CuGa3As2Te2 (P-4m2)
functional: r2SCAN+rVV10
bandgap pressure coefficient αP: 84.0 meV/GPa
calculated V(dE_g/dV): -5.52 eV
calculated derivative of the smallest direct gap with respect to ln V: -5.58 eV
hydrostatic bulk modulus: 65.8 GPa

Ca6Mg5Al2Si11O36 (P1)
functional: r2SCAN
bandgap pressure coefficient αP: 58.6 meV/GPa
calculated V(dE_g/dV): -6.93 eV
hydrostatic bulk modulus: 118 GPa

Mg2Pd3O8 (C2/m)
functional: r2SCAN
average Bader volume of Mg: 5.2 Å³
average Bader volume of Pd: 10.9 Å³
average Bader volume of O: 13.0 Å³

YMg4Pd2 (P4_2/mnm)
functional: r2SCAN
Fermi-level density of states: 0.47 per eV per atom

CsIn(HPO4)2 (P2_1/c)
functional: r2SCAN
average Bader charge of Cs: 0.91 e
average Bader charge of In: 2.14 e
average Bader charge of H: 0.65 e
average Bader charge of P: 3.88 e
average Bader charge of O: -1.51 e

PbAl2S4 (Cccm)
functional: r2SCAN
occupation n_6s per Pb atom: 2.0
Pb 6s-band center vs. VBM (occupied states): -6.48 eV
occupation n_6p per Pb atom: 1.3
occupation n_3p per Al atom: 1.6
occupation n_3p per S atom: 4.7
S 3p-band center vs. VBM (occupied states): -1.86 eV

NbTcS4 (Pm)
functional: r2SCAN+rVV10
E_form: -1.1 eV/atom

SrZn4Ga3 (P4/mmm)
functional: r2SCAN
atomic volume: 19 A^3/atom

HfPdP (P-62m)
functional: r2SCAN
E_form: -1.0 eV/atom

Cs4AgBr2Cl (P2/m)
functional: r2SCAN+rVV10
occupation n_3p per Cl atom: 5.8
Cl 3p-band center vs. VBM (occupied states): -2.94 eV

CsLuAgTe3 (Cmcm)
functional: r2SCAN+rVV10
partial DOS of Ag 4d states at EF per eV and Ag atom: 0.19
partial DOS of Lu 5d states at EF per eV and Lu atom: 0.12
partial DOS of Lu 4f states at EF per eV and Lu atom: 0.005
partial DOS of Te 5s states at EF per eV and Te atom: 0.004
partial DOS of Te 5p states at EF per eV and Te atom: 0.62

LaCuMgS3 (P2_1/m)
functional: r2SCAN
elastic constant C11: 92.7 GPa
elastic constant C12: 40.3 GPa
elastic constant C13: 51.4 GPa
elastic constant C22: 153 GPa
elastic constant C23: 44.7 GPa
elastic constant C33: 124 GPa

La3O3Se (R-3)
functional: r2SCAN
rigidity modulus: 43.2 GPa
Young's modulus: 111 GPa
Poisson's ratio: 0.28
calculated density: 5.88 g/cm^3
hydrostatic bulk modulus: 83.7 GPa
A^U: 0.11

K2HgSiTe4 (I-42m)
functional: r2SCAN+rVV10 shifted to the HSE06 gap
ordinary index no at 589 nm (E ⊥ c): 3.14
c-axis refractive index at 589 nm: 3.61

Ca2Ni6P5 (I4/mmm)
functional: r2SCAN
occupation n_3d per Ni atom: 8.9
occupied Ni 3d band center relative to the Fermi level: -2.33 eV
occupation n_3p per P atom: 4.0
occupied P 3p band center relative to the Fermi level: -4.96 eV

SrAc2Se4 (I-42d)
functional: r2SCAN+rVV10
average Bader volume of Sr: 19.0 Å³
average Bader volume of Ac: 24.8 Å³
average Bader volume of Se: 33.7 Å³